First-principles data

Formula & Symmetry & System & Functional & Remark & Result \\
\hline
Σ5 (310)[001] symmetric tilt grain boundary in fluorite NiSi2 & - & - & r²SCAN & - & radius of the largest empty sphere, measured to the nearest atom center 2.58 angstrom \\
zinc-blende AlAs & F-43m & C on Al's site, charge +1 & HSE & - & on-site IFC of C (isotropic) 12.5 eV/Å² \\
Y- and Mo-codoped o-ZrO₂ (Pca2₁), Y at 12.5% and Mo at 6.25% of the cation sublattice & - & fully relaxed, one Zr₂₆Y₄Mo₂O₆₄ SQS, lowest unconstrained polarization switching pathway found for 32 f.u. & LDA & not checked against measurements; the path passes a structure below both polar states; its saddle is one of uniform reversal & barrier height for polarization switching 13.0 meV per formula unit \\
underdense amorphous InGaZnO₄ of density 4.75 g/cm³ & - & O atom (neighbours Ga at 1.86 Å (which has 3 O), Zn at 1.95 Å (4 O), In at 2.16 Å (5 O); 2.8 Å from the defect) at an O vacancy holding two H (charge 0; as two H on metals; the missing O was bonded to 2 In, 1 Ga and 1 Zn; nearest metals Zn at 2.0 Å, Ga at 2.4 Å, In at 2.5 Å, In at 2.5 Å and Ga at 3.3 Å) & r²SCAN & such values missed their lab check; a learned potential made the glass; the sign means little, as η is near 1 & ¹⁷O quadrupole coupling constant (C_Q) 2.45 MHz; η (EFG) 1 \\